DFT results

compound, symmetry, method, remark, energy of H2S's fragments side by side in r2SCAN [eV]
Co5Ni2(112) surface, C2/m, r2SCAN meta-GGA, "on (112), next to Co and Ni", -2.84